{"formula": "4H-SiC(112̄0) with all other sites capped by H", "case": "reaction PH2* → PH* + H* (decomposition of an adsorbed fragment; the group's H moves to a surface C atom that is bonded to its site) at two bonded surface atoms (Si-PH2 and bare C), 1.07 nm² supercell", "xc": "ωB97M-V//r²SCAN+rVV10 with a CCSD(T) cluster correction", "remark": "r2SCAN+rVV10 missed its lab check on barriers", "Ea [eV]": 1.07, "reverse activation energy [eV]": 2.02}
{"formula": "gas-phase ion-pair formation e⁻ + AlCl(OtBu) → AlCl⁻ + OtBu⁺ (rearranged) + e⁻", "xc": "r²SCAN-D4//ωB97X-D3(BJ)", "remark": "not checked against measurements", "thermodynamic threshold (T = 0 K) [eV]": 8.65}
{"formula": "bare TiN(100) surface", "case": "ordered monolayer of the thiol C11H24S (R-SH → RS* + ½ H2, R = undecyl), Γ = 3.74 molecules nm⁻², 1/cell", "xc": "rev-vdW-DF2", "number of gauche defects in the tails [per cell]": 0, "number of adsorbate–surface bonds averaged over the molecules [per molecule]": 2, "average adsorbate–substrate bond length d(S–Ti) [Å]": 2.63}
{"formula": "anatase TiO₂:Er (2 Er replacing Ti, 1 O vacancy, 16-formula-unit cell)", "case": "lowest-energy config. found, stress σ = 0, s.g. P1", "xc": "r²SCAN+rVV10", "remark": "not checked against measurements; the anatase cell is probably only metastable", "shortest unit-cell edge [Å]": 3.803, "intermediate unit-cell dimension [Å]": 3.803, "longest unit-cell edge [Å]": 9.883, "volume per formula unit [Å³]": 35.73, "greatest distance of any atom from its ideal site [Å]": 0.54}
{"formula": "Cu(100) (clean surface)", "case": "tetrakis(ethylmethylamido)hafnium adsorbed, surface cell area 1.01 nm²", "xc": "r²SCAN+rVV10", "remark": "crowded by its periodic images", "adsorption-induced change in cell dipole moment, positive with the positive end outward [e Å]": 0.80, "work function change upon adsorption [eV]": -1.47, "shift in the adsorption energy due to zero-point vibrations [eV]": 0.04, "molar entropy of adsorption (harmonic) at 250 °C and 1 bar [J/(mol K)]": -285}
{"formula": "one He atom on free-standing monolayer 1T-HfS2 with one S vacancy in the upper face", "xc": "r²SCAN+rVV10", "zero-point energy correction at the permeation transition state relative to the free gas [eV]": 0.086}
{"formula": "underdense amorphous InGaZnO₄ of density 5.53 g/cm³", "case": "Zn atom (bonded to 4 O; 3.42 Å from the defect) at an O vacancy holding one H (charge +1; as H on metal; the missing O was bonded to 3 Ga and 1 Zn; nearest metals Ga at 2.1 Å, Zn at 2.2 Å, Ga at 2.4 Å, Ga at 2.5 Å and Ga at 3.1 Å)", "xc": "DFT-r2SCAN", "remark": "not checked against measurements; a learned potential made the glass; the structure isn't a minimum in HSE06; without the cell's charged background, about 0.2 eV higher per unit of positive charge; with the core hole its sign may differ", "initial-state ΔBE(Zn 1s) vs. the Zn mean in the defect-free film [eV]": 0.01, "initial-state contribution to the Zn 1s binding energy shift, referenced to the same atom with no defect present [eV]": -0.06}
{"formula": "β-gallium oxide", "case": "N at the O position complexed with the Ga vacancy, charge -1, spin 1/2, on the Ga site with 4 O at a mean 1.84 Å and the O site with 3 Ga at a mean 1.87 Å, about C1 symmetry, nucleus: Ga with 6 O at 1.89 to 2.14 Å, 4.28 Å from the atom with the most spin", "xc": "DD-PBE0 on HSE06 geometries", "remark": "this charge is never the stable one; the isotropic part lacks core polarization", "⁶⁹Ga isotropic hyperfine coupling [MHz]": 7.19, "anisotropic part (A∥ − a_iso)/2 of the ⁶⁹Ga hyperfine interaction [MHz]": 1.03}
{"formula": "As in place of one Ni atom in the top plane of the ferromagnetic Ni(111) surface", "xc": "rev-vdW-DF2", "remark": "this method missed its lab check on pure metals", "incorporation energy of As in place of Ni (As supplied by gaseous AsH₃ minus 3/2 H₂, removed atom added to the ferromagnetic Ni crystal) [eV]": -2.46, "segregation energy ΔE_seg referenced to a like site 4.0 Å beneath the surface (negative values favour this site) [eV]": -1.19}
{"formula": "hydroxylated wurtzite ZnO(0001) (5.6 bridging OH/nm²)", "case": "surface O atom (bonded to 2 H and Zn; donating an H bond to Br, donating an H bond to O; 0.6 Å above the adsorbate-free surface's top heavy atom) beside reacted HBr (split into Br (on Zn) and H (on O)), surface coverage 0.92 nm⁻²", "xc": "HSE06 ΔSCF on r²SCAN+rVV10 geometries", "remark": "its lab check passed, but had no case like this; the slab has an unscreened polarization field; the slab's own field lowers the top's lines by roughly 0.2 eV against the substrate's; other products may be lower", "O 1s XPS binding energy referred to the vacuum level of the surface before adsorption and calibrated to a single measured peak [eV]": 536.29, "O 1s core-level shift with respect to the substrate line [eV]": 3.18}
{"formula": "methylated amorphous SiO2 (a model of SiOCH), with 2.8 Si-CH3 and 1.4 OH per nm²", "case": "bis(2,4-dimethylpentadienyl)ruthenium adsorbed on a full inhibitor layer of bis(dimethylamino)dimethylsilane (bound by SiMe2(NMe2)2 + H* → SiC4H12N* + C2H7N; 0.7 per nm²), 1.45 nm² cell, gas at 10 Pa", "xc": "transition-state theory on ωB97M-V//r²SCAN+rVV10", "remark": "not checked against measurements; one patch of a glass that a learned potential made; the slab may have a lower form; with estimated vibrations", "log10 of the equilibrium fractional coverage by the intact molecule at 250 °C, ignoring reactions": -7.9}
{"formula": "reaction WF₆* + Si* → WF₅* + SiF* on Si-terminated tetragonal WSi₂(112)", "xc": "harmonic transition-state theory on r²SCAN+rVV10//rev-vdW-DF2", "remark": "the same calculation in rev-vdW-DF2 missed its lab check on barriers; DFT didn't follow the whole path", "log10(kf/s⁻¹) at 200 °C, per site at unit coverages": -2.0, "log10(kf/s⁻¹) at 300 °C, per site at unit coverages": 0.5, "log10(kf/s⁻¹) at 400 °C, per site at unit coverages": 2.3}